Computed values

WS2, sheet | GGA-PBE | lowest Γ-point phonon frequency excluding acoustic modes (imaginary reported as negative): 288.2 cm⁻¹
Sn4Ge3 in C2/m, at 2 GPa | RPBE+SOC (remark: doubtful) | DOS within ~0.2 eV of E_F: 0.462 states/eV per atom
TiVO4 in Imm2, no. 44 | WC (remark: doubtful: it includes the strain energy of another functional's geometry) | ΔE_f: -2.83 eV/atom
LaGaSc2O6 in R3, no. 146 | PET-OMAD-S+D3(BJ) (machine-learned potential) | volume per atom: 11.9 A^3/atom
SrDyMn4O7 in C2, no. 5 | PBE+U | volume per atom: 14.3 A^3/atom
CuAl in P-6m2, no. 187, -0.75% uniaxial strain parallel to [0001] | DFT-LDA (remark: without LO-TO splitting) | highest Γ-point phonon frequency: 327 cm⁻¹
Au3Ga in Pm-3m | PET-OMAD-S (machine-learned potential) | ΔE_f: -0.06 eV/atom
SiSn in Cm, +2% biaxial strain in the (010) plane | GGA-PBEsol | volume per atom: 27.5 A^3/atom
Ga3AlSb3As in R3m, no. 160 | GGA-PBEsol | crystal density: 5.142 g/cc | average nearest-neighbor distance: 2.578 Å | unit-cell edge length a: 4.261 Å | lattice parameter c: 41.67 Å | ⟨d⟩ from the Sb site to its 4 NNs: 2.632 Å
K4PbCS in R3m, no. 160 | r2SCAN meta-GGA | calculated electronic band gap: 1.16 eV
Ca3GeS in Pm-3m, no. 221 | r2SCAN meta-GGA | structural energy difference relative to the Imma form: 178.3 meV per atom
BiRu2AsO6 in R3, no. 146, at a pressure of 6 GPa | r2SCAN meta-GGA | calculated electronic band gap: 0.00 eV
Pb2HfTiO6 in Pmm2, no. 25, +1.6% (001) biaxial strain, out-of-plane dimension fixed | MS2 (remark: doubtful) | directionally averaged hole effective mass (harmonic mean): 0.582 m₀
Hf4NbN5 in I4/mmm, no. 139, (001) plane strained biaxially by +3% | GGA-PBEsol | calculated electronic band gap: 0.00 eV
Mg2Sn2GeO8 in C2/m, no. 12 | GGA-PBEsol | ΔE_f: -2.01 eV/atom
ordered Cd0.75Zn0.25S in Pm, no. 6 | GGA-PBEsol | effective mass of electrons: 0.13 m₀
BaSrTi2O6 (BST50) in P4/mmm, no. 123, +2.4% (100) biaxial strain, out-of-plane dimension fixed | GGA-PBEsol | average nearest-neighbor distance: 2.151 Å | shortest Ti–X distance (X in the first shell): 1.967 Å | maximum distance from Ti to its first-shell neighbors: 2.054 Å
fluorite-type silica in Fm-3m, no. 225 | DFT-LDA (remark: doubtful: it includes the strain energy of another functional's geometry) | ΔE_f: -2.11 eV/atom; vs lab value: SiO2 (low quartz, P3121): formation enthalpy -910.86 kJ/mol (298.15 K, fluorine combustion calorimetry)
Ba2Nb2O7 in Cmc21 | SCAN (remark: doubtful) | directionally averaged hole effective mass (harmonic mean): 2.544 m₀
TaSi5C6 in P3m1, no. 156 | GGA-PBEsol | DOS within ~0.4 eV of E_F: 0.183 states/eV per atom
Sn2LaTaO6 in C2/m | GGA-PBEsol | ⟨d⟩ from the Sn site to its 5 NNs: 2.460 Å
PdReSe2Te2 in Pm, no. 6, same cell size and shape as PtReSe2Te2 | r2SCAN+rVV10 | average nearest-neighbor distance: 2.554 Å | ⟨d⟩ from the Pd site to its 6 NNs: 2.646 Å
NbS2Cl2 in C2/m, no. 12, -0.8% uniaxial strain parallel to [100] | r2SCAN+D3(BJ) | maximum distance from S to its first-shell neighbors: 2.000 Å | mean strain normal to the load axis: 0.160 %
CrTiTaN3 in P3m1, no. 156 | PET-OMat-S (machine-learned potential) | volume per atom: 9.7 A^3/atom
Li2AgBi in F-43m, no. 216, +1% uniaxial strain parallel to [001] | PET-OMat-S (machine-learned potential) | E(ε) − E(0): 0.018 meV per atom | stress along the uniaxial loading direction (positive for tension): 0.020 GPa
In3Al2AsSb4 in R3m | GGA-PBEsol | calculated electronic band gap: 0.00 eV
B2NP in P-6m2, no. 187 | DFT-LDA | single-crystal elastic constant C33: 34.35 GPa | single-crystal elastic constant C44: 12.09 GPa
NiAs-type vanadium phosphide in P6_3/mmc, no. 194 | r2SCAN meta-GGA (remark: doubtful: a missing or small moment may come from starting with too little spin, or none) | DOS within ~0.4 eV of E_F: 0.636 states/eV per atom
ordered HgSe0.5S0.5 in P-4m2, no. 115 | GGA-PBEsol | single-crystal elastic constant C44: 20.81 GPa | Poisson's ratio (Hill): 0.380 | aggregate compressional wave velocity V_P: 3.094 km/s | shear sound speed (polycrystalline): 1.361 km/s | Debye temperature from elastic wave velocities: 152.1 K
CuIr2P2I2 in F-43m, no. 216 | DFT-LDA (remark: doubtful) | DOS within ~0.4 eV of E_F: 0.501 states/eV per atom
Sr3Nb2TiO9 in P-3m1, no. 164 | MACE-MPA-0 (machine-learned potential) | Voigt–Reuss–Hill shear modulus: 84.06 GPa | E_VRH: 216.5 GPa | single-crystal elastic constant C11: 275.6 GPa | single-crystal elastic constant C12: 109.6 GPa | single-crystal elastic constant C13: 123.6 GPa | single-crystal elastic constant C33: 263.7 GPa
L12 PdCu3, initial structure: P4/mmm, variant 2 | DFT-LDA (remark: doubtful) | mean carrier speed at the Fermi energy: 6.610 10⁵ m/s